Within PBEsol on HSE06 bands+SOC, tetragonal GeSi$_2$ (I4$_1$/amd, tetragonal) (biaxially strained by +0.8% in the (001) plane) is found to have an isotropic average of the electron mobility at room temperature of 1388 cm² V⁻¹ s⁻¹, a μ$_n$ (∥ strain plane, avg., 300 K) of 2021 cm² V⁻¹ s⁻¹, an electron mobility perpendicular to the strained plane at room temperature of 120.5 cm² V⁻¹ s⁻¹, an isotropically averaged hole mobility (T = 300 K) of 2385 cm² V⁻¹ s⁻¹, an in-plane averaged hole mobility μ$_h$ (strained plane, T = 300 K) of 2279 cm² V⁻¹ s⁻¹ and a μ$_p$ normal to the strained plane at room temperature of 2599 cm² V⁻¹ s⁻¹.
Within MACE-MPA-0 (machine-learned potential), cubic V$_6$PtIn (Pm$\bar{3}$, cubic) is found to have a bulk modulus of 160 GPa.
orthorhombic Ta$_2$NbV$_3$Mn$_6$ (Cmmm, orthorhombic) (biaxially strained by +3% in the (010) plane) was studied in PET-OMat-S (machine-learned potential) (remark: without LO-TO splitting), where its maximum zone-center phonon frequency (no LO-TO splitting) equals 308 cm^-1.
Within EV93, rhombohedral Ga$_3$BP$_4$ (R3m, rhombohedral) (pressure: 5 GPa) is found to have a calculated energy gap of 0.96 eV.
Within DFT-LDA, Ca2CdSO6 (R-3) is found to have a m$_e$* of 0.53 m_0.
rhombohedral CuScTe$_2$ (R3m, rhombohedral) was studied in MACE-MPA-0 (machine-learned potential), where its average volume per atom equals 30.9 A^3/atom.
triclinic BeZnSn$_2$P$_2$As$_2$ (P1, triclinic) was studied in AM05 (remark: doubtful: it includes the strain energy of another functional's geometry), where its ΔH$_f$ equals -0.17 eV per atom.
Within DFT (PBEsol), rhombohedral BaSrAgGe (R3m, rhombohedral) (remark: doubtful) is found to have an electron-phonon resistivity at 300 K of 151.8 micro-ohm cm.
rhombohedral MgCdSeTe (R3m, rhombohedral) was studied in BEEF-vdW, where its calculated lowest direct bandgap equals 0.960 eV.
Within r²SCAN+rVV10, hexagonal ZrAuAl (P$\bar{6}$m2, hexagonal) is found to have an average volume per atom of 18.3 A^3/atom.
Mg2CdZnO4 (P-4m2) (+1% biaxial strain in the (001) plane) was studied in sX-LDA, where its calculated lowest direct bandgap equals 2.783 eV.
Within DFT-LDA, tetragonal MgY$_3$GaSi (I4/mmm, tetragonal) (remark: doubtful: it includes the strain energy of another functional's geometry) is found to have a ΔE$_{mix}$ vs. P4/mmm MgY$_3$Ga$_2$ and P4/mmm MgY$_3$Si$_2$ of -0.093 meV atom⁻¹.
CdPb3Sn2S6 (Pm) (at 1.5 GPa) was studied in DFT (r2SCAN), where its calculated lowest direct bandgap equals 0.611 eV.
hexagonal CdS (-2% uniaxial deformation along [11$\bar{2}$0]) was studied in DFT (r2SCAN), where its strain energy equals 1.693 meV atom⁻¹ and its uniaxial stress (+ tensile, − compressive) equals -0.978 GPa.
tetragonal YIn$_2$Al (P4/mmm, tetragonal) was studied in optB88-vdW, where its ΔH$_f$ equals -0.40 eV per atom.
Within DFT-LDA, trigonal SrScZn$_2$Ga$_2$ (P$\bar{3}$m1, trigonal) is found to have a ΔH$_f$ of -0.52 eV per atom.
Ga5NP4 (I-4) was studied in DFT (PBEsol), where its zero-frequency electronic refractive index (directional average) equals 3.238.
Within DFT (r2SCAN), monoclinic RuBiSe (P2$_1$/c, monoclinic) is found to have a lowest optical-branch frequency at the BZ center (negative for an imaginary mode) of 72.45 cm^-1, a directionally averaged lattice thermal conductivity κ$_L$ at room temperature of 11.16 W/m·K and an average κ$_L$ at room temperature (isotopically pure) of 11.39 W/m·K.
orthorhombic TaTi$_2$Fe$_3$Co$_3$Si$_3$ (Imm2, orthorhombic) was studied in TM, where its density of states N(E) averaged over approximately E$_F$ ± 0.4 eV equals 0.423 states/eV per atom, its spin polarization near E$_F$ equals 93.87 % and its highest spin magnetic moment among all atomic sites equals 0.821 μB.
Within PET-OMAD-S (machine-learned potential), tetragonal Ti$_5$Pd (P4/mmm, tetragonal) (remark: doubtful: it relaxed to a cell whose proportions differ from the given one's by over 8%) is found to have an arithmetic mean of the Voigt and Reuss shear moduli of 30.88 GPa, a Young's modulus E in the Hill approximation of 84.91 GPa, an elastic stiffness constant C$_{11}$ of 153.0 GPa, an elastic stiffness constant C$_{12}$ of 87.49 GPa, an elastic stiffness constant C$_{13}$ of 105.9 GPa and an elastic stiffness constant C$_{33}$ of 118.6 GPa.
cubic BNbO$_4$ (F$\bar{4}$3m, cubic) (+2% biaxial (001) strain at constant perpendicular cell length) was studied in DFT (PBEsol), where its ε(0) equals 6.0.
Within hybrid DFT (HSE06), tetragonal TiCu$_4$ZnAl$_2$ (P4/mmm, tetragonal) is found to have an average volume per atom of 13.5 A^3/atom.
Within PET-OMat-S (machine-learned potential), tetragonal Au$_2$HgSiS$_4$ (I$\bar{4}$2m, tetragonal) is found to have a lowest optical-branch frequency at the BZ center (negative for an imaginary mode) of -28.19 cm^-1.
Within hybrid DFT (HSE06), VAu (Pmma) is found to have a density of states N(E) averaged over approximately E$_F$ ± 0.2 eV of 0.598 states/eV per atom, a ⟨v$_F$⟩ of 3.786 10⁵ m/s, an arithmetic mean of the Voigt and Reuss shear moduli of 56.24 GPa, a Young's modulus E in the Hill approximation of 153.2 GPa, a Poisson's ratio from the Hill-averaged bulk and shear moduli of 0.362 and a longitudinal wave speed c$_L$ in a polycrystal of 4.366 km/s.